DFT results

clean W(110), tetrakis(dimethylamido)hafnium adsorbed on a full inhibitor layer of phenylphosphonic acid (bound by PhPO3H2 → PC6H6O3* + ½ H2; 2.0 per nm²), 1.48 nm² of surface per supercell by r2SCAN+rVV10 -> shortest distance from the molecule's H to an inhibitor's H 1.88 Å, height of the precursor's Hf above the undisturbed layer's top heavy atom 2.1 Å, net Bader charge of the adsorbed molecule 0.03 e
bare CoSi2(111), ending in a Si-Co-Si trilayer, tetrakis(dimethylamido)hafnium adsorbed on a full inhibitor layer of aniline (bound by aniline → C6H6N* + H*; 3.6 per nm²), less one molecule per cell,, 1.10 nm² cell by r2SCAN+rVV10 -> shortest distance from the molecule's H to an inhibitor's H 1.85 Å, height of the precursor's Hf above the undisturbed layer's top heavy atom 1.4 Å, net Bader charge of the adsorbed molecule -0.01 e
clean Cu(111), (1,3-cyclohexadiene)(methylcyclopentadienyl)iridium adsorbed on a full inhibitor layer of aniline (bound by aniline → C6H6N* + ½ H2; 5.4 per nm²), 1.48 nm² of surface per supercell by r2SCAN+rVV10 -> shortest distance from the molecule's H to an inhibitor's H 2.19 Å, height of the precursor's Ir above the undisturbed layer's top heavy atom 3.9 Å, net Bader charge of the adsorbed molecule 0.00 e
clean Ru(0001), bis(cyclopentadienyl)dimethylhafnium adsorbed on a full inhibitor layer of acetic acid (bound by AcOH → C2H3O2* + ½ H2; 7.6 per nm²), less one molecule per cell,, 1.57 nm² of surface per supercell by r2SCAN+rVV10 -> shortest distance from the molecule's H to an inhibitor's H 2.10 Å, height of the precursor's Hf above the undisturbed layer's top heavy atom 4.1 Å, net Bader charge of the adsorbed molecule 0.01 e
amorphous Si<sub>3</sub>N<sub>4</sub> surface with 4.3 NH<sub>2</sub> nm⁻² and 4.3 NH nm⁻², (cyclopentadienyl)tris(dimethylamido)hafnium adsorbed on a full inhibitor layer of butanoic acid (bound by nPrCOOH + NH2* → C4H7O2* + NH3; 4.3 per nm²), less one molecule per cell,, 1.16 nm² of surface per supercell by r2SCAN+rVV10 (remark: one patch of a glass that a learned potential made; the slab has a lower form) -> shortest distance from the molecule's H to an inhibitor's H 2.08 Å, height of the precursor's Hf above the undisturbed layer's top heavy atom 1.2 Å, net Bader charge of the adsorbed molecule 0.02 e
La<sub>2</sub>O<sub>3</sub>(0001) (hexagonal, hydroxylated, 10.0 OH/nm²), bis(ethylcyclopentadienyl)ruthenium adsorbed on a full inhibitor layer of butanethiol (bound by BuSH + OH* → C4H9S* + H2O; 5.8 per nm²), 1.20 nm² of surface per supercell by r2SCAN+rVV10 (remark: crowded by its periodic images; the slab has a lower form; the surface has many forms, and lower ones may exist) -> shortest distance from the molecule's H to an inhibitor's H 2.26 Å, height of the precursor's Ru above the undisturbed layer's top heavy atom 3.2 Å, net Bader charge of the adsorbed molecule 0.01 e
pristine TiN(100), bis(N,N'-diisopropylacetamidinato)manganese adsorbed on a full inhibitor layer of aniline (bound by aniline → C6H6N* + ½ H2; 4.5 per nm²), 1.78 nm² of surface per supercell by r2SCAN+rVV10 -> shortest distance from the molecule's H to an inhibitor's H 2.13 Å, height of the precursor's Mn above the undisturbed layer's top heavy atom 4.3 Å, net Bader charge of the adsorbed molecule -0.01 e
amorphous HfO<sub>2</sub> with 6.7 OH/nm², tetrakis(dimethylamido)hafnium adsorbed on a full inhibitor layer of butanoic acid (bound by nPrCOOH + OH* → C4H7O2* + H2O; 5.0 per nm²), less one molecule per cell,, 1.19 nm² of surface per supercell by r2SCAN+rVV10 (remark: one patch of a glass that a learned potential made) -> shortest distance from the molecule's H to an inhibitor's H 2.11 Å, height of the precursor's Hf above the undisturbed layer's top heavy atom 1.0 Å, net Bader charge of the adsorbed molecule 0.01 e